## Cd2Mg2ZnTe5 (R3m)
mBJ results
average electron effective mass: 0.18 m₀

## MoN2W (Imm2), +2.4% axial strain along [010] at fixed cross-section
PBE results
avg. NN distance r_NN: 2.198 Å
minimum distance from N to its nearest neighbors: 2.179 Å
first-shell N bond distance (max.): 2.276 Å

## ScNbGe2 (Amm2)
PET-OMat-S (machine-learned potential) results
K_0: 109 GPa

## Hf7Si8Zr (Pmmm)
LDA results
DOS within ~0.4 eV of E_F: 0.520 states/eV per atom

## WMoO6, sheet
PBEsol results
computed E_g (direct): 2.141 eV

## N3TaVW (Amm2), +2.4% axial strain along [001] at fixed cross-section
r²SCAN results
DOS within ~0.2 eV of E_F: 0.445 states/eV per atom
energy relative to the unstrained structure: 11.16 meV/atom
uniaxial stress σ (positive in tension): 14.89 GPa

## Al2As3Ga (Imm2), pressurized to 4.5 GPa
PBEsol results
static relative permittivity: 12.0

## CaAgCoAs2 (I-4m2), -0.5% biaxial strain in the (001) plane
PBE results
magnetization M: 0.00 μ_B/atom

## Zr3HfO8 (R-3m)
PET-OMat-S (machine-learned potential) results
cell volume per atom: 11.1 A^3/atom

## O4SiTi (Cmmm), with the lattice vectors of SnSiO4
PBEsol+U results
average electron effective mass: 0.88 m₀

## Ag2HgNi (C2/m), (100)-plane biaxial strain: +1.6%, cell clamped out of plane
PBE results
DOS within ~0.2 eV of E_F: 0.485 states/eV per atom
average v_F: 6.241 10⁵ m/s
energy relative to the unstrained structure: 6.033 meV/atom
average in-plane stress (tensile positive): 3.436 GPa

## Sb4S4BrI3 (Pm), +1% uniaxial strain along [001], other dimensions held
PBE+D3(BJ) results
average electron effective mass: 0.35 m₀